Q: What does HSE06 give for orthorhombic potassium strontium vanadate (KSrVO₄) (P2₁2₁2₁)?
A: The calculated minimum vertical gap between the valence and conduction bands is 5.52 eV and the calculated band gap with SOC is 5.51 eV.

Task: estimate the HSE06 result for orthorhombic HgZn₃S₄ (Pmn2₁).
Answer: calculated minimum vertical gap between the valence and conduction bands 2.41 eV

Task: estimate the HSE06 result for monoclinic Ba₂TiOF₆ (Cc).
Answer: calculated minimum vertical gap between the valence and conduction bands 6.00 eV, calculated band gap with SOC 6.00 eV, mass per unit volume 4.81 g/cm^3 and energy above the convex hull of competing phases 11 meV atom⁻¹

Task: estimate the r2SCAN+U result for rhombohedral MnZrO₃ (R-3).
Answer: calculated minimum vertical gap between the valence and conduction bands 3.70 eV

Q: What does HSE06 give for SmAlO3 (Pnma) (remark: 4f levels left out)?
A: The calculated minimum vertical gap between the valence and conduction bands is 6.11 eV and the calculated band gap with SOC is 6.06 eV.

Task: estimate the HSE06 result for monoclinic Mn₂Te₃O₈ (C2/c).
Answer: calculated minimum vertical gap between the valence and conduction bands 3.65 eV

Task: estimate the HSEsol result for Tl3TaSe4 (I-43m).
Answer: calculated minimum vertical gap between the valence and conduction bands 2.70 eV, calculated band gap with SOC 2.27 eV, mass per unit volume 7.66 g/cm^3 and energy above the convex hull of competing phases -26 meV atom⁻¹

Experiment gives Cu2CdSiS4 (Pmn21) a band gap of 2.45 eV (orthorhombic).
Task: estimate the HSE06 result for orthorhombic Cu₂CdSiS₄ (Pmn2₁).
Answer: calculated minimum vertical gap between the valence and conduction bands 2.38 eV

Experiment gives Nb2O5 (orthorhombic, Pbam) a band gap of 3.5 eV.
Task: estimate the r2SCAN result for R-niobium pentoxide.
Answer: calculated minimum vertical gap between the valence and conduction bands 3.35 eV

Experimentally, Bi2Se3 (tetradymite, R-3m) has a band gap of 0.27 eV (298 K).
Task: estimate the HSE06 result for monoclinic bismuth selenide (Bi₂Se₃) (C2/m).
Answer: calculated minimum vertical gap between the valence and conduction bands 0.89 eV

Q: What does HSE06+D3 give for LuBiTe3 (R3m)?
A: The calculated minimum vertical gap between the valence and conduction bands is 1.23 eV, the mass per unit volume is 8.11 g/cm^3 and the energy above the convex hull of competing phases is 20 meV atom⁻¹.

Task: estimate the HSE06 result for monoclinic CaZnSiO₄·H₂O (Cc).
Answer: calculated minimum vertical gap between the valence and conduction bands 5.66 eV

As measured, CaPo (Fm-3m) has a density of 6.04 g/cm³ (halite type).
Q: What does HSE06 give for CaPo (Fm-3m)?
A: The calculated minimum vertical gap between the valence and conduction bands is 2.41 eV, the calculated band gap with SOC is 1.26 eV, the mass per unit volume is 5.92 g/cm^3 and the energy above the convex hull of competing phases is -453 meV atom⁻¹.

Task: estimate the HSE06 result for orthorhombic Ag₂CdGeO₄ (Pmn2₁).
Answer: calculated minimum vertical gap between the valence and conduction bands 1.45 eV

Q: What does HSE06 give for Cd2SiS4 (I-42m)?
A: The calculated minimum vertical gap between the valence and conduction bands is 3.71 eV.

Q: What does HSE06 give for rhombohedral Sr₃LaTa₃O₁₂ (R3m)?
A: The calculated minimum vertical gap between the valence and conduction bands is 4.82 eV, the mass per unit volume is 7.58 g/cm^3 and the energy above the convex hull of competing phases is 46 meV atom⁻¹.

Q: What does HSE06 give for tetragonal Mg₂HgZnS₄ (I-42m)?
A: The calculated minimum vertical gap between the valence and conduction bands is 2.83 eV and the calculated band gap with SOC is 2.81 eV.

Task: estimate the HSE06 result for rhombohedral CsPt₂Se₃ (R-3m).
Answer: calculated minimum vertical gap between the valence and conduction bands 1.77 eV and calculated band gap with SOC 1.61 eV

Task: estimate the r2SCAN result for RbHfF5 (Cmce).
Answer: calculated minimum vertical gap between the valence and conduction bands 7.55 eV

In experiments on Al4C3 (R-3m), the density is 2.95 g/cm³ (hexagonal, 298 K).
Q: What does HSEsol give for rhombohedral aluminum carbide?
A: The calculated minimum vertical gap between the valence and conduction bands is 2.86 eV, the mass per unit volume is 3.02 g/cm^3 and the energy above the convex hull of competing phases is -183 meV atom⁻¹.

Task: estimate the HSE06 result for orthorhombic copper antimony ditelluride (CuSbTe₂) (Pnma).
Answer: calculated minimum vertical gap between the valence and conduction bands 1.06 eV

Q: What does HSE06 give for CaAl2Sb2O7 (R-3)?
A: The calculated minimum vertical gap between the valence and conduction bands is 4.78 eV, the mass per unit volume is 4.11 g/cm^3 and the energy above the convex hull of competing phases is 27 meV atom⁻¹.

Task: estimate the HSE06 result for Ag2HgSI2 (Cmc21).
Answer: calculated minimum vertical gap between the valence and conduction bands 2.38 eV

Task: estimate the r2SCAN+rVV10 result for rhombohedral Sr₃LaNb₃O₁₂ (R3).
Answer: calculated minimum vertical gap between the valence and conduction bands 3.85 eV